Simulation summary

Ge_2O≡Ge• dangling bond with added SH, near the HfO2/Ge(001) interface, 0.3 Å into the Ge from interface 2, the lower (001) face of Ge against HfO2 by r2SCAN meta-GGA (remark: one site in one model; one charge is only metastable; a lower structure may be missing; a nearby site is lower; a lower state of another sort isn't counted; the same calculation in HSE06 missed its lab check) → thermodynamic transition level ε(+1/0) relative to the Ge valence band maximum -0.56 eV
interstitial H near the interface of SiO2 on Ge(001), 2.4 Å into the amorphous SiO2 from interface 2, bonded to 1 O at charge +1, bonded to 1 H at charge -1 by TASK (remark: one site in one model; one charge is only metastable; the defect moves or rebonds away from this site; its depth differs with its charge; the same calculation in HSE06 missed its lab check) → thermodynamic transition level ε(+1/0) relative to the Ge valence band maximum -0.33 eV, thermodynamic transition level ε(+1/-1) relative to the Ge valence band maximum -0.28 eV